trigonal B₄N₂PAs (P3m1) by PET-OMat-S (machine-learned potential) => arithmetic mean of the Voigt and Reuss shear moduli 137.0 GPa, Young's modulus (Voigt–Reuss–Hill average) 332.7 GPa, elastic tensor component C11 336.3 GPa, elastic tensor component C12 110.0 GPa, elastic tensor component C13 80.66 GPa, elastic tensor component C33 562.3 GPa
CsPdO6Cl (P312) by GGA-PBEsol => arithmetic mean of the Voigt and Reuss shear moduli 26.85 GPa, Young's modulus (Voigt–Reuss–Hill average) 70.30 GPa, elastic tensor component C11 165.0 GPa, elastic tensor component C12 72.74 GPa, elastic tensor component C13 19.46 GPa
ZnCd3Te4 (R3m) by PET-OMAD-S+D3(BJ) (machine-learned potential) => arithmetic mean of the Voigt and Reuss shear moduli 14.85 GPa, Young's modulus (Voigt–Reuss–Hill average) 40.27 GPa, elastic tensor component C11 68.95 GPa, elastic tensor component C12 34.96 GPa, elastic tensor component C13 33.18 GPa, elastic tensor component C33 79.15 GPa
tetragonal BaTiN₂ (P4/nmm) by GGA-PBEsol => arithmetic mean of the Voigt and Reuss shear moduli 49.41 GPa, Young's modulus (Voigt–Reuss–Hill average) 129.6 GPa, Poisson's ratio (Voigt–Reuss–Hill average) 0.311, polycrystalline P-wave velocity 5.638 km/s, transverse sound velocity vt of the polycrystalline aggregate 2.953 km/s
cubic Sc₆Zn₂CO (Fm3̄m) by SevenNet-0 (machine-learned potential) => arithmetic mean of the Voigt and Reuss shear moduli 33.07 GPa, Young's modulus (Voigt–Reuss–Hill average) 89.00 GPa, maximum zone-centre vibrational frequency of the computational cell 557.0 1/cm, Poisson's ratio (Voigt–Reuss–Hill average) 0.346, polycrystalline P-wave velocity 5.827 km/s, transverse sound velocity vt of the polycrystalline aggregate 2.830 km/s
Au2Ag3 (C2/m) by MACE-MPA-0 (machine-learned potential) => arithmetic mean of the Voigt and Reuss shear moduli 26.56 GPa, Young's modulus (Voigt–Reuss–Hill average) 73.07 GPa, Poisson's ratio (Voigt–Reuss–Hill average) 0.376, polycrystalline P-wave velocity 3.172 km/s, transverse sound velocity vt of the polycrystalline aggregate 1.416 km/s, elastic Debye temperature θD 181.5 K
trigonal NaCaLuF₆ (P3) by SevenNet-0 (machine-learned potential) => arithmetic mean of the Voigt and Reuss shear moduli 43.51 GPa, Young's modulus (Voigt–Reuss–Hill average) 111.1 GPa, elastic tensor component C11 139.0 GPa, elastic tensor component C12 53.43 GPa, elastic tensor component C13 55.53 GPa, elastic tensor component C33 141.7 GPa
Ba2SrNBi (P4/mmm) by optPBE-vdW => arithmetic mean of the Voigt and Reuss shear moduli 28.77 GPa, Young's modulus (Voigt–Reuss–Hill average) 69.34 GPa, elastic tensor component C11 75.50 GPa, elastic tensor component C12 18.38 GPa, elastic tensor component C13 20.94 GPa, elastic tensor component C33 81.37 GPa
trigonal ZrVBr₆ (P3̄1m) by HSE06+D3(BJ) => arithmetic mean of the Voigt and Reuss shear moduli 9.42 GPa, Young's modulus (Voigt–Reuss–Hill average) 23.69 GPa, elastic tensor component C11 28.08 GPa, elastic tensor component C12 6.67 GPa, elastic tensor component C13 4.29 GPa, elastic tensor component C33 70.04 GPa
orthorhombic TiMo₅CuAg (Pmm2) by PET-MAD-S 1.6 (machine-learned potential) => arithmetic mean of the Voigt and Reuss shear moduli 96.22 GPa, Young's modulus (Voigt–Reuss–Hill average) 247.5 GPa, Poisson's ratio (Voigt–Reuss–Hill average) 0.286, polycrystalline P-wave velocity 5.783 km/s, transverse sound velocity vt of the polycrystalline aggregate 3.165 km/s, elastic Debye temperature θD 425.0 K
orthorhombic InSe (Pnnm) by GGA-PBEsol (remark: doubtful: it relaxed to a cell whose proportions differ from the given one's by over 8%) => arithmetic mean of the Voigt and Reuss shear moduli 19.64 GPa, Young's modulus (Voigt–Reuss–Hill average) 49.34 GPa, maximum zone-centre vibrational frequency of the computational cell 223.9 1/cm, Poisson's ratio (Voigt–Reuss–Hill average) 0.256, polycrystalline P-wave velocity 3.074 km/s, transverse sound velocity vt of the polycrystalline aggregate 1.759 km/s
rhombohedral Co₂NiCu₃Sn₆ (R3̄) by MACE-MPA-0 (machine-learned potential) => arithmetic mean of the Voigt and Reuss shear moduli 36.30 GPa, Young's modulus (Voigt–Reuss–Hill average) 96.10 GPa, maximum zone-centre vibrational frequency of the computational cell 212.3 1/cm, formation energy referenced to the P3̄m1 phases of NiCuSn₂ and CoCuSn₂ -3.007 meV atom⁻¹, Poisson's ratio (Voigt–Reuss–Hill average) 0.324, polycrystalline P-wave velocity 4.112 km/s
tetragonal NbRh₃Al₂ (P4/mmm) by SevenNet-0 (machine-learned potential) => arithmetic mean of the Voigt and Reuss shear moduli 48.11 GPa, Young's modulus (Voigt–Reuss–Hill average) 134.8 GPa, elastic tensor component C11 282.2 GPa, elastic tensor component C12 197.8 GPa, elastic tensor component C13 203.2 GPa, elastic tensor component C33 272.3 GPa
TiRuRhAl (F-43m) by r²SCAN => arithmetic mean of the Voigt and Reuss shear moduli 134.1 GPa, Young's modulus (Voigt–Reuss–Hill average) 336.2 GPa, elastic tensor component C11 423.4 GPa, elastic tensor component C12 129.7 GPa, elastic tensor component C44 126.2 GPa, Poisson's ratio (Voigt–Reuss–Hill average) 0.254
rhombohedral HgZn₂S₃ (R3m) by MACE-MPA-0 (machine-learned potential) => arithmetic mean of the Voigt and Reuss shear moduli 24.33 GPa, Young's modulus (Voigt–Reuss–Hill average) 64.46 GPa, elastic tensor component C11 92.25 GPa, elastic tensor component C12 45.15 GPa, elastic tensor component C13 40.13 GPa, elastic tensor component C33 117.6 GPa
monoclinic Zn₄Al (C2/m) by PET-MAD-S 1.6 (machine-learned potential) => arithmetic mean of the Voigt and Reuss shear moduli 19.23 GPa, Young's modulus (Voigt–Reuss–Hill average) 52.91 GPa, Poisson's ratio (Voigt–Reuss–Hill average) 0.375, polycrystalline P-wave velocity 3.845 km/s, transverse sound velocity vt of the polycrystalline aggregate 1.717 km/s, elastic Debye temperature θD 235.5 K